{"compound": "Mg₂PCl", "space_group": "R3m, rhombohedral", "system": "+1.2% biaxial strain in the (0001) plane", "method": "MACE-MPA-0 (machine-learned potential)", "lowest optical phonon at the zone centre (negative if imaginary) [cm⁻¹]": 60.17}
{"compound": "In2SbAs", "space_group": "P-4m2", "system": "+3% uniaxial strain along [001]", "method": "MACE-MPA-0 (machine-learned potential)", "lowest optical phonon at the zone centre (negative if imaginary) [cm⁻¹]": 39.00}
{"compound": "molybdenum(IV) selenide", "system": "two-dimensional (2D) nanosheet", "method": "RPBE", "lowest optical phonon at the zone centre (negative if imaginary) [cm⁻¹]": 153.1}
{"compound": "B8 aluminum monophosphide", "system": "+0.5% biaxial strain in the (0001) plane", "method": "r²SCAN", "lowest optical phonon at the zone centre (negative if imaginary) [cm⁻¹]": 176.6}
{"compound": "Ag3ClBr2", "space_group": "P-3m1", "method": "RPBE", "lowest optical phonon at the zone centre (negative if imaginary) [cm⁻¹]": 17.62}
{"compound": "LaOI", "space_group": "P4/nmm", "method": "PBE+D3(BJ)", "lowest optical phonon at the zone centre (negative if imaginary) [cm⁻¹]": 64.70, "mean electronic relative permittivity": 5.009, "long-wavelength refractive index (mean over directions)": 2.238, "birefringence (extraordinary less ordinary index)": -0.124}
{"compound": "ordered In₀.₅Ga₀.₅N", "space_group": "P4̄m2, tetragonal", "system": "+1% biaxial strain in the (001) plane, other dimensions held", "method": "GGA-PBEsol", "lowest optical phonon at the zone centre (negative if imaginary) [cm⁻¹]": 146.5}
{"compound": "rhombohedral germanium(II) telluride", "system": "+0.75% biaxial strain in the (0001) plane", "method": "LDA", "lowest optical phonon at the zone centre (negative if imaginary) [cm⁻¹]": 62.20}
{"compound": "zinc-blende Si₀.₅Ge₀.₅", "system": "+0.75% biaxial strain in the (001) plane", "method": "SevenNet-0 (machine-learned potential)", "lowest optical phonon at the zone centre (negative if imaginary) [cm⁻¹]": 328.9}
{"compound": "half-Heusler TaFeSb", "system": "-3% uniaxial strain along [110]", "method": "GGA-PBE", "lowest optical phonon at the zone centre (negative if imaginary) [cm⁻¹]": 172.1, "mean electronic relative permittivity": 21.36, "long-wavelength refractive index (mean over directions)": 4.622}
{"compound": "nickel gold germanide (NiAuGe₂)", "space_group": "Pmn2₁, orthorhombic", "method": "PET-OMat-S (machine-learned potential)", "lowest optical phonon at the zone centre (negative if imaginary) [cm⁻¹]": -54.68}
{"compound": "scandium cadmium indium oxide (ScCdInO₄)", "space_group": "R3m, rhombohedral", "system": "at 7.5 GPa", "method": "r²SCAN", "lowest optical phonon at the zone centre (negative if imaginary) [cm⁻¹]": 51.35}
{"compound": "ordered Zr₀.₅Ti₀.₅Si₀.₅Ge₀.₅", "space_group": "Pmm2, orthorhombic", "method": "PET-OMat-S (machine-learned potential)", "lowest optical phonon at the zone centre (negative if imaginary) [cm⁻¹]": -54.28}
{"compound": "ScSbSe₃", "space_group": "R3m, rhombohedral", "method": "PET-OMAD-S+D3(BJ) (machine-learned potential)", "lowest optical phonon at the zone centre (negative if imaginary) [cm⁻¹]": 56.93}
{"compound": "CsPbBr₂I", "space_group": "Amm2, orthorhombic", "method": "GGA-PBEsol", "lowest optical phonon at the zone centre (negative if imaginary) [cm⁻¹]": -26.76}
{"compound": "Y₄AsO₄Cl", "space_group": "C2/m, monoclinic", "method": "SevenNet-l3i5 (machine-learned potential)", "lowest optical phonon at the zone centre (negative if imaginary) [cm⁻¹]": 45.74}
{"compound": "silver rhenium molybdenum oxide (Ag₂ReMoO₆)", "space_group": "R3̄, rhombohedral", "method": "MACE-MPA-0 (machine-learned potential)", "lowest optical phonon at the zone centre (negative if imaginary) [cm⁻¹]": 62.55}
{"compound": "ordered Cd₀.₅Zn₀.₅Se₀.₅Te₀.₅", "space_group": "P3m1, trigonal", "method": "PET-OMat-S (machine-learned potential)", "lowest optical phonon at the zone centre (negative if imaginary) [cm⁻¹]": 37.76}
{"compound": "1T-stannic selenide", "space_group": "P3̄m1, trigonal", "system": "+1.5% uniaxial strain along [11-20]", "method": "PET-OMat-S+D3(BJ) (machine-learned potential)", "lowest optical phonon at the zone centre (negative if imaginary) [cm⁻¹]": 124.7}
{"compound": "ordered Hg₀.₅Zn₀.₅Se", "space_group": "R3m, rhombohedral", "method": "PET-OMat-S (machine-learned potential)", "lowest optical phonon at the zone centre (negative if imaginary) [cm⁻¹]": 33.59}
{"compound": "ordered Ge₀.₆₂₅Si₀.₃₇₅", "space_group": "P3m1, trigonal", "system": "-3.6% uniaxial strain along [0001]", "method": "PET-OMat-S (machine-learned potential)", "lowest optical phonon at the zone centre (negative if imaginary) [cm⁻¹]": 52.41}
{"compound": "B₂NP", "space_group": "R3m, rhombohedral", "method": "GGA-PBE", "lowest optical phonon at the zone centre (negative if imaginary) [cm⁻¹]": 296.8, "mean electronic relative permittivity": 7.777}
{"compound": "ordered Mg₀.₅Cd₀.₅F₂", "space_group": "Cmmm, orthorhombic", "method": "GGA-PBEsol", "remark": "doubtful", "lowest optical phonon at the zone centre (negative if imaginary) [cm⁻¹]": 22.72}
{"compound": "ordered Mg₀.₅Cd₀.₅Te", "space_group": "P4̄m2, tetragonal", "system": "-2.4% uniaxial strain along [001], other dimensions held", "method": "GGA-PBE", "lowest optical phonon at the zone centre (negative if imaginary) [cm⁻¹]": 41.74}